- amorphous Ga-Zn oxide (Ga:Zn = 1:2), O atom (bonded to 3 Zn; to 4 Zn without the defect; 2.43 Å from the defect) at interstitial H (charge -1; as H on metal; nearest metals Zn at 1.6 Å, Zn at 1.7 Å, Ga at 2.5 Å, Zn at 2.9 Å and Zn at 2.9 Å): HSE06 on r2SCAN geometries (remark: such values missed their lab check; a learned potential made the glass; usually not the lowest form at this charge; includes a lasting rearrangement of the glass; the sign means little, as η is near 1) ¹⁷O QCC (C_Q) -3.11 MHz
- amorphous mixed oxide of indium, gallium and zinc in the atomic proportions 1:2:1, O atom (bonded to 1 Ga and 2 Zn; 3.94 Å from the defect) at an O vacancy (charge +2; the missing O was bonded to 1 In, 1 Ga and 1 Zn; nearest metals Zn at 2.5 Å, In at 2.8 Å, Ga at 2.9 Å, Ga at 3.2 Å and Zn at 3.3 Å): r2SCAN meta-GGA (remark: such values missed their lab check; a learned potential made the glass) ¹⁷O QCC (C_Q) 5.03 MHz, asymmetry parameter of the nuclear quadrupole interaction 0.17
- amorphous mixed oxide of indium, gallium and zinc in the atomic proportions 1:4:1, O atom (bonded to 2 Ga and 1 Zn at 1.86 to 2.00 Å), defect-free, quenched sample 6: LAK on r2SCAN geometries (remark: such values missed their lab check; a learned potential made the glass) ¹⁷O QCC (C_Q) 4.57 MHz
- amorphous In-Zn oxide (In:Zn = 2:1), O atom (bonded to 2 In and 2 Zn; 2.40 Å from the defect) at interstitial H (charge -1; as a hydroxyl; nearest metals Zn at 2.5 Å, Zn at 2.7 Å, In at 2.7 Å, In at 3.0 Å and In at 3.0 Å): r2SCAN meta-GGA (remark: such values missed their lab check; a learned potential made the glass; the structure isn't a minimum in HSE06; it may ionize in a larger cell; metals trap two of the electrons, and in HSE06 such forms are almost never as stable as charge +1; includes a lasting rearrangement of the glass) ¹⁷O QCC (C_Q) 2.83 MHz, asymmetry parameter of the nuclear quadrupole interaction 0.17
- amorphous In-Ga oxide (In:Ga = 2:1), O atom (bonded to 1 In and 2 Ga; 3.98 Å from the defect) at an O vacancy holding two H (charge +2; as one H on metal and a hydroxyl; the missing O was bonded to 1 In and 2 Ga; nearest metals Ga at 1.8 Å, Ga at 2.0 Å, In at 2.6 Å, In at 3.3 Å and In at 3.3 Å): LAK on r2SCAN geometries (remark: such values missed their lab check; a learned potential made the glass; includes a lasting rearrangement of the glass) ¹⁷O QCC (C_Q) 4.14 MHz
- amorphous In-Ga-Zn oxide (In:Ga:Zn = 1:3:6), O atom (bonded to 1 Ga and 3 Zn; 3.13 Å from the defect) at an O vacancy holding two H (charge 0; as two H on metals; the missing O was bonded to 4 Zn; nearest metals Zn at 1.8 Å, Zn at 2.1 Å, Zn at 2.4 Å, Zn at 2.8 Å and Ga at 3.4 Å): HSE06 on r2SCAN geometries (remark: such values missed their lab check; a learned potential made the glass) ¹⁷O QCC (C_Q) 2.85 MHz
- a-Ga-Zn-O (cation ratio Ga:Zn = 2:1), O atom (neighbours Ga at 1.79 Å (which has 4 O), Ga at 1.82 Å (4 O), Zn at 2.10 Å (5 O); 3.01 Å from the defect) at an O vacancy (charge +2; the missing O was bonded to 3 Ga; nearest metals Ga at 2.0 Å, Ga at 2.5 Å, Ga at 3.1 Å, Ga at 3.5 Å and Ga at 3.5 Å): r2SCAN meta-GGA (remark: such values missed their lab check; a learned potential made the glass; the sign means little, as η is near 1) ¹⁷O QCC (C_Q) 5.13 MHz, asymmetry parameter of the nuclear quadrupole interaction 0.95
- a-In-Ga-O (cation ratio In:Ga = 1:5), O atom (bonded to 1 In and 2 Ga at 1.81 to 2.08 Å), defect-free, quenched sample 7: LAK on r2SCAN geometries (remark: such values missed their lab check; a learned potential made the glass) ¹⁷O QCC (C_Q) 5.31 MHz
- a-Ga-Zn-O (cation ratio Ga:Zn = 1:5), O atom (bonded to 4 Zn; 2.69 Å from the defect) at an O vacancy holding one H (charge +1; as H on metal; the missing O was bonded to 1 Ga and 3 Zn; nearest metals Ga at 1.8 Å, Zn at 2.1 Å, Zn at 2.6 Å, Zn at 2.8 Å and Ga at 3.2 Å): LAK on r2SCAN geometries (remark: such values missed their lab check; a learned potential made the glass) ¹⁷O QCC (C_Q) -2.88 MHz
- amorphous In-Ga-Zn oxide (In:Ga:Zn = 5:1:6), O atom (bonded to 2 In, 1 Ga and 1 Zn; 3.44 Å from the defect) at interstitial H (charge -1; as a hydroxyl; nearest metals Zn at 2.4 Å, Zn at 2.4 Å, Zn at 2.4 Å, Ga at 2.6 Å and In at 2.7 Å): LAK on r2SCAN geometries (remark: such values missed their lab check; a learned potential made the glass; it may ionize in a larger cell; metals trap two of the electrons, and in HSE06 such forms are almost never as stable as charge +1; includes a lasting rearrangement of the glass; the sign means little, as η is near 1) ¹⁷O QCC (C_Q) -1.70 MHz
- amorphous In-Ga-Zn oxide (In:Ga:Zn = 3:1:1), O atom (bonded to 2 In and 2 Ga; 3.96 Å from the defect) at interstitial H (charge -1; as a hydroxyl; nearest metals Zn at 2.6 Å, In at 2.9 Å, In at 2.9 Å, Ga at 3.0 Å and In at 3.1 Å): LAK on r2SCAN geometries (remark: such values missed their lab check; a learned potential made the glass; it may ionize in a larger cell; metals trap two of the electrons, and in HSE06 such forms are almost never as stable as charge +1) ¹⁷O QCC (C_Q) 1.59 MHz
- amorphous mixed oxide of indium, gallium and zinc in the atomic proportions 3:2:1, O atom (bonded to 3 In and 1 Zn at 1.98 to 2.30 Å), defect-free, quenched sample 8: r2SCAN with semicore states (remark: such values missed their lab check; a learned potential made the glass) ¹⁷O QCC (C_Q) -1.09 MHz
- a-In-Ga-O (cation ratio In:Ga = 1:2), O atom (bonded to 2 In and 2 Ga; to 1 In and 2 Ga without the defect; 2.49 Å from the defect) at an O vacancy holding one H (charge -1; as H on metal; the missing O was bonded to 2 In and 1 Ga; nearest metals In at 1.9 Å, In at 1.9 Å, Ga at 1.9 Å, In at 3.3 Å and Ga at 3.5 Å): HSE06 on r2SCAN geometries (remark: such values missed their lab check; a learned potential made the glass; metals trap two of the electrons, and in HSE06 such forms are almost never as stable as charge +1) ¹⁷O QCC (C_Q) 1.72 MHz
- a-In-Ga-O (cation ratio In:Ga = 1:1), O atom (bonded to 3 In and 1 Ga; to 3 In without the defect; 2.46 Å from the defect) at interstitial H (charge -1; as H on metal; nearest metals Ga at 1.5 Å, Ga at 1.7 Å, Ga at 2.9 Å, In at 3.0 Å and In at 3.3 Å): r2SCAN meta-GGA (remark: such values missed their lab check; a learned potential made the glass; usually not the lowest form at this charge) ¹⁷O QCC (C_Q) 3.14 MHz, asymmetry parameter of the nuclear quadrupole interaction 0.03
- amorphous mixed oxide of indium, gallium and zinc in the atomic proportions 2:1:3, O atom (bonded to 2 Ga and 1 Zn; 3.09 Å from the defect) at an O vacancy (charge 0; the missing O was bonded to 2 In and 2 Zn; nearest metals In at 1.3 Å, Zn at 2.1 Å, In at 2.4 Å, Zn at 3.1 Å and Zn at 3.1 Å): HSE06 on r2SCAN geometries (remark: such values missed their lab check; a learned potential made the glass) ¹⁷O QCC (C_Q) 5.15 MHz
- a-Ga-Zn-O (cation ratio Ga:Zn = 5:1), O atom (bonded to 3 Ga; 3.75 Å from the defect) at an O vacancy (charge 0; the missing O was bonded to 2 Ga and 1 Zn; nearest metals Ga at 1.6 Å, Ga at 1.7 Å, Zn at 2.6 Å, Ga at 3.0 Å and Ga at 3.3 Å): r2SCAN meta-GGA (remark: such values missed their lab check; a learned potential made the glass) ¹⁷O QCC (C_Q) 5.50 MHz, asymmetry parameter of the nuclear quadrupole interaction 0.20